Simulation summary

We ran DFT-PBEsol on NbV$_{3}$Ni$_{4}$ (I4mm, no. 107) and found that its K$_{0}$ is 218 GPa. When half-Heusler HfIrBi is calculated with DFT-PBEsol, the K$_{0}$ is 153 GPa.